r2SCAN+rVV10 run on B-doped wurtzite AlN with B on 16.7% of cation sites, (0001) film, biaxial strain ε = 0%, one quasi-random cation arrangement in an Al₄₀B₈N₄₈ cell (remark: this method missed its lab check) finished: kt2 (electromechanical coupling) = 3.7 %
GGA-PBEsol run on wurtzite-type GaN with calcium substituted on 4.17% and tantalum on 2.08% of the cation sites, no applied stress, one SQS realization with cell contents Ga₄₅Ca₂TaN₄₈ (remark: not checked against measurements) finished: kt2 (electromechanical coupling) = 1.9 %
GGA-PBEsol run on wurtzite-type AlN with magnesium substituted on 12.5% and silicon on 12.5% of the cation sites, no applied stress, one SQS realization with cell contents Al₃₆Mg₆Si₆N₄₈ (remark: the same calculation in r2SCAN+rVV10 missed its lab check) finished: kt2 (electromechanical coupling) = 7.7 %
r²SCAN run on wurtzite-type AlN with indium substituted on 8.33% and lutetium on 8.33% of the cation sites, no applied stress, one SQS realization with cell contents Al₄₀In₄Lu₄N₄₈ (remark: the same calculation in r2SCAN+rVV10 missed its lab check) finished: kt2 (electromechanical coupling) = 7.1 %